When YGaN2 [P-3m1] is calculated with MN15, the computed min. direct gap is 3.163 eV.